DFT results

* ordered In0.5Ga0.5S in Pmn21, (100) slab, 3.8 Å thick: HSE06@PBE electron affinity χ 4.20 eV
* TlGaSe2 in I4/mcm, (100) slab, 3.9 Å thick: DFT (LDA) electron affinity χ 4.80 eV
* GaAl2Sb3, (11-20) film, about 9 Å thick ({110} on the underlying cubic axes), with Bi for the outermost Sb: PBE+D3(BJ) electron affinity χ 3.57 eV
* LiAlH4 in P-43m, (110) slab, 8.5 Å thick: DFT (LDA) electron affinity χ 3.30 eV
* ordered As2Se0.5S2.5, isolated sheet: HSE06@PBE electron affinity χ 3.43 eV
* wurtzite InP in P63mc, (11-20) surface, 4.1 Å film: HSE06@PBE electron affinity χ 3.32 eV [measured: InP (F-43m): electron affinity 4.35 eV]
* LuF3 in P-3m1, (10-10) surface, 13.4 Å film: HSE06@PBE electron affinity χ 1.67 eV
* ZrSSe in C2/m, sheet, 1 layer: DFT-PBE electron affinity χ 5.25 eV
* SnSSe in P3m1, isolated sheet, 2 monolayers: DFT (r2SCAN) electron affinity χ 5.18 eV
* Al3PAs2 in P3m1, (11-20) surface, 5.9 Å film: HSE03 electron affinity χ 5.03 eV
* VNbO4 in Imm2, (100) slab, 4.0 Å thick: optB88-vdW electron affinity χ 4.01 eV
* α-alane (AlH3), (11-20) slab, 4.5 Å thick: HSE06@PBE electron affinity χ 2.96 eV
* InTe in R3m, isolated sheet, 3 monolayers: HSE06@PBE (remark: doubtful) electron affinity χ 3.94 eV
* Al3PAsSb in Cm, (010) slab, 4.1 Å thick: HSE06@PBE electron affinity χ 3.43 eV
* Mg3SSeTe in P3m1, (11-20) slab, 8.5 Å thick: DFT-PBEsol electron affinity χ 3.45 eV
* AlBAs2 in R3m, (11-20) slab, 13.0 Å thick: DFT-PBE electron affinity χ 4.51 eV